At the r²SCAN level, Co at the Σ13 (31-40)[0001] symmetric tilt grain boundary in hcp Ru (on the Ru site under the strongest compression, 1 solute/0.83 nm²) (remark: this method missed its lab check) shows a dopant or impurity segregation energy, bulk Ru substitutional site as zero (negative if trapped) of -0.37 eV.